wurtzite AlN (space group P6_3mc, no. 186), (Li_{Al}–Li_{Al}) defect complex, charge -1, spin 1/2, about C1 symmetry, nucleus: Al with 4 N at 1.85 to 1.95 Å, 1.95 Å from the atom with the most spin by HSE (remark: the ground state is unsure) -> ²⁷Al nuclear quadrupole coupling constant (NQCC) 11.5 MHz, asymmetry of the EFG tensor 0.23, N↑ − N↓ in the atom's Voronoi cell 0.003 electrons, s-projected spin magnetization within the atom's PAW sphere -0.001 electrons, d contribution to the site's PAW-sphere spin magnetisation 0.003 electrons